First-principles data

We ran r2SCAN on Cs2Gd4Cu4S9 (space group C2/m) and found that its electron effective mass is 0.92 mₑ.